half-Heusler NiHfSi, (001)-plane biaxial strain: -1.5% by DFT-PBE (remark: doubtful) -> mean electronic dielectric constant ε_∞ 19.61, static refractive index n(0) averaged over directions 4.428
wurtzite CdTe (P63mc) by DFT-PBE (remark: doubtful) -> mean electronic dielectric constant ε_∞ 9.046, static refractive index n(0) averaged over directions 3.008; vs experiment: CdTe (F-43m): electronic permittivity 7.3 (single crystal, 293 K, polished on pitch, infrared reflectivity), refractive index 2.8 (at 1060 nm, 298 K)
Cu2PbO2 (I41/amd, #141) by DFT-PBE (remark: doubtful) -> mean electronic dielectric constant ε_∞ 9.530, static refractive index n(0) averaged over directions 3.087
Ba2ZrSnO6 (Fm-3m) by DFT-r2SCAN -> mean electronic dielectric constant ε_∞ 4.275, static refractive index n(0) averaged over directions 2.068, extraordinary minus ordinary refractive index 0.000
Cs2O (R-3m, #166) by DFT-PBE (remark: doubtful) -> mean electronic dielectric constant ε_∞ 4.604, static refractive index n(0) averaged over directions 2.146
CdZn3S2Se2 (P3m1), at 2 GPa by DFT-PBE (remark: doubtful) -> mean electronic dielectric constant ε_∞ 6.768
cubic diamond (C) by DFT-PBEsol -> mean electronic dielectric constant ε_∞ 5.795, static refractive index n(0) averaged over directions 2.407, extraordinary minus ordinary refractive index 0.000; vs experiment: electronic permittivity 5.76 (diamond, square of refractive index), refractive index 2.4195 (diamond, at 589 nm); C (graphite, P63/mmc): size of the birefringence 0.5 (single crystal)
ScInN2 (P3m1, #156) by DFT-PBEsol (remark: doubtful) -> mean electronic dielectric constant ε_∞ 7.288
Zn2BeSSe2 (P3m1, #156) by r²SCAN+D3(BJ) -> mean electronic dielectric constant ε_∞ 5.832, static refractive index n(0) averaged over directions 2.415, extraordinary minus ordinary refractive index 0.009
spinel Al2CdO4 (Fd-3m, #227), +1.6% uniaxial deformation along [001] by PBEsol+D3(BJ) -> mean electronic dielectric constant ε_∞ 3.786, static refractive index n(0) averaged over directions 1.946, extraordinary minus ordinary refractive index 0.010
rhombohedral CsGeCl3 (R3m), +0.75% biaxial strain in the (0001) plane by DFT-PBE (remark: doubtful) -> mean electronic dielectric constant ε_∞ 3.640, static refractive index n(0) averaged over directions 1.908
ZrSiC2 (P3m1, #156), (0001)-plane biaxial strain: +0.8% by DFT-r2SCAN -> mean electronic dielectric constant ε_∞ 12.58, static refractive index n(0) averaged over directions 3.547